| Formula | Space group | Case | experimental value | Theory | Formation energy [eV per atom] |
|---|---|---|---|---|---|
| La4As2I3 | P-3m1, #164 | - | - | r2SCAN+rVV10 | -1.7 |
| GaSiTe | P-3m1, #164 | - | - | r2SCAN | -0.3 |
| CsAuSnTe3 | C2/m | - | - | r2SCAN+rVV10 | -0.5 |
| Y4Sb3Se | Cmmm | - | - | PBEsol | -1.4 |
| RbClF | P4/mmm, #123 | - | - | r2SCAN+rVV10 | -2.0 |
| CaPd3O4 | Pm-3n | - | - | r2SCAN | -1.4 |
| Nb12Fe12GeSi23 | Pm, #6 | no spin | - | r2SCAN | -0.5 |
| Nb2H | C222, #21 | - | - | r2SCAN+rVV10 | -0.2 |
| MgV4O8 | Imm2, #44 | - | - | HSE06 | -2.7 |
| LiTlTe | P4/nmm, #129 | - | - | r2SCAN+rVV10 | -0.7 |
| Ga4C3 | R-3m | - | - | HSE06 | 0.5 |
| Li3Tl | Fm-3m | - | - | r2SCAN | -0.3 |
| CuCdGaS3 | P-4, #81 | - | - | r2SCAN+rVV10 | -0.7 |
| Hf2Se3S3 | Pm | - | - | r2SCAN+rVV10 | -1.3 |
| ScNbC2 | R-3m | - | - | r2SCAN+rVV10 | -0.8 |
| NaCl-type GaTe | - | - | GaTe (C2/m): formation enthalpy -78.8 kJ/mol (298 K, calorimetry) | r2SCAN | -0.2 |